Calculated properties

formula	symmetry	system	theory	remark	lattice contribution to the thermal conductivity at 300 K with 1 × 10¹⁷ defects per cm³ [W/mK]	κph (T = 300 K, n_def = 1 × 10¹⁸ cm⁻³) [W/mK]	phonon contribution to the thermal conductivity at 300 K with 1 × 10¹⁹ defects per cm³ [W/mK]	300 K lattice thermal conductivity at a defect density of 1E20 cm-3 [W/mK]	κL at 300 K with 1 × 10²¹ defects/cm³ [W/mK]
BN (boron nitride)	F-43m	substitutional hafnium impurity at the boron site (Hf_B), charge state +1, free-carrier scattering neglected	HSE06 (partly with r2SCAN force constants) + T-matrix and Boltzmann transport	the same calculation in r2SCAN missed its lab check on dopants that give free carriers; the defect's scattering is probably a little low; from a small supercell, whose images affect the defect strongly	899	857	663	267	54.1